Computed values

- Li<sub>3</sub>Pd<sub>2</sub>Pt (P-62m, no. 189): r²SCAN lowest principal resistivity ρ<sub>min</sub> at 300 K (phonon scattering only) 3.08 μΩ-cm